[r2SCAN] hexagonal BaTiO3: calculated least direct gap = 2.24 eV [experiment: BaTiO3 (P4mm): smallest direct gap = 3.05 eV (298 K, optical absorption)]
[r2SCAN] cubic TaIrGe (#216): calculated least direct gap = 1.99 eV